DFT results

Compound, Symmetry, Method, Formation energy from the elements [eV/atom]
cesium iridium oxide CsIrO₂, "R3̄m, no. 166", DFT-PBEsol, -0.9